At the HSE06 level, SrZn3Sb3 (strontium zinc antimonide) (R-3) (remark: doubtful) shows an electronic DOS in a window of about ±0.4 eV centered on the Fermi energy of 0.331 states/eV per atom.
At the PBEsol level, Au substituting for Pt (site 2 of 3) in V4MoPt5 (P4/mmm) (10% Au) shows an electronic DOS in a window of about ±0.4 eV centered on the Fermi energy of 0.829 states/eV per atom.
At the mBEEF level, TiFeO4 (titanium iron oxide) (I-4m2) shows an electronic DOS in a window of about ±0.4 eV centered on the Fermi energy of 0.166 states/eV per atom, a spin polarization near EF of 38.72 % and a largest on-site spin moment of 3.455 Bohr magnetons.
At the PBEsol level, Pd substituting for Ag (site 3 of 4) in Co3Ag2 (P3m1) (25% Pd) shows an electronic DOS in a window of about ±0.4 eV centered on the Fermi energy of 0.954 states/eV per atom, a spin polarization near EF of -58.46 %, a net spin magnetization integrated over the cell of 10.03 Bohr magnetons and a largest on-site spin moment of 1.852 Bohr magnetons.
According to PBEsol, an Ag dopant on a Mg site in Mg-In compound MgIn2 (I4/mmm) (1 out of 9) has an electronic DOS in a window of about ±0.4 eV centered on the Fermi energy of 0.434 states/eV per atom.
At the r2SCAN level, Ga substituting for Au (site 3 of 3) in Au5Ag (P-6m2) (2.22% Ga) shows an electronic DOS in a window of about ±0.4 eV centered on the Fermi energy of 0.274 states/eV per atom.
According to HSE06, a Pt dopant on an Ag site in Ag-Ga-Al compound AgGa2Al5 (C2/m) (1 out of 4) has an electronic DOS in a window of about ±0.4 eV centered on the Fermi energy of 0.301 states/eV per atom.
At the AM05 level, SrCdNi6O8 (strontium cadmium nickel oxide) (Pm-3) shows an electronic DOS in a window of about ±0.4 eV centered on the Fermi energy of 0.512 states/eV per atom.
At the r2SCAN level, a Mn dopant on a Pt site in Co-Pt-Ni compound CoPt2Ni9 (P4/mmm) (1 out of 8) shows an electronic DOS in a window of about ±0.4 eV centered on the Fermi energy of 1.002 states/eV per atom, a spin polarization near EF of -69.56 %, a net spin magnetization integrated over the cell of 42.2 Bohr magnetons and a largest on-site spin moment of 3.748 Bohr magnetons.
According to HSE06, an Y dopant on a Ca site (next to 4 Ca and 12 Pd) in Ba-Ca-Pd compound BaCa3Pd8 (P3m1) (1 out of 9) has an electronic DOS in a window of about ±0.4 eV centered on the Fermi energy of 0.256 states/eV per atom.
According to PBEsol, a neutral In-on-Hf antisite defect in Hf-Ir-In compound HfIr2In (I4/mmm) (calculated in a cell of 32 atoms) has an electronic DOS in a window of about ±0.4 eV centered on the Fermi energy of 0.257 states/eV per atom.
According to r2SCAN, a neutral Rh-on-Hf antisite in HfIrRh2 (P4/mmm) (32-atom cell) has an electronic DOS in a window of about ±0.4 eV centered on the Fermi energy of 0.781 states/eV per atom.